DFT results

formula  system  functional  remark  thermochemical threshold at 0 K [eV]
the gas-phase ion-pair formation e⁻ + WCl5(NCO) → WCl5⁺ + NCO⁻ + e⁻  -  PBE0-D3(BJ)//ωB97X-D3(BJ)  not checked against measurements  7.84
H⁻ formation from gaseous PH2Br by electron-induced ion-pair dissociation, leaving PHBr⁺  -  ωB97M-V//ωB97X-D3(BJ)  not checked against measurements  11.35
gas-phase dissociative ionization e⁻ + BMe(OiPr) → BMe + OiPr⁺ (rearranged) + 2 e⁻  -  CCSD(T)//ωB97X-D3(BJ)  not checked against measurements  10.35
gas-phase dissociative electron attachment e⁻ + IrCp(SMe2) → IrCp⁻ + Me2S  -  B2GP-PLYP-D3(BJ)//ωB97X-D3(BJ)  not checked against measurements; a ground state's spin is unsure  1.32
gas-phase dissociative ionization e⁻ + YMe2(OH) → YMe2⁺ + OH + 2 e⁻  -  ωB97M-V//ωB97X-D3(BJ)  not checked against measurements  11.18
reaction ReO3(NH2)(g) + e⁻ → ReO3(g) + NH2⁻(g)  -  PBE0-D3(BJ)//ωB97X-D3(BJ)  not checked against measurements  3.47
gas-phase dissociative ionization e⁻ + Ni(EtCp)F → Ni(EtCp)⁺ + F + 2 e⁻  -  B2GP-PLYP-D3(BJ)//ωB97X-D3(BJ)  not checked against measurements; a ground state's spin is unsure  11.87
gas-phase dissociative ionization e⁻ + W(iPr)F5 → WF5⁺ + iPr + 2 e⁻  -  r2SCAN-D4//ωB97X-D3(BJ)  not checked against measurements  10.68
gas-phase dissociative ionization e⁻ + 1,3-C4H6 → CH2CHCCH2 + H⁺ + 2 e⁻  parent molecule: 1,3-butadiene  PBE0-D3(BJ)//ωB97X-D3(BJ)  -  17.67
gas-phase ionizing electron–GeCl3(OSiH3) collision yielding GeCl3 + SiH3O⁺ + 2e (fragment ion rearranged)  -  r2SCAN-D4//ωB97X-D3(BJ)  not checked against measurements  10.44
gas-phase dissociative attachment (e + Ni(CO)2(OH2) → H2O + Ni(CO)2⁻)  -  PBE0-D3(BJ)//ωB97X-D3(BJ)  not checked against measurements; the double hybrid and the other functionals disagree  -0.17
dissociative attachment process e + InFI2 → I + InFI⁻ in the gas phase  -  B2GP-PLYP-D3(BJ)//ωB97X-D3(BJ)  not checked against measurements  -0.67